Simulation summary

| formula | space group | system | theory | result |
|---|---|---|---|---|
| (101)-oriented scheelite-type calcium molybdate surface | No. 88 | 14.2 Å thin film | AM05 | CBM depth below vacuum 2.2 eV |
| (100)-oriented Ba$_{2}$HgPSb surface | No. 11 | 7.6 Å thin film | HSE | calculated minimum direct band gap 1.033 eV |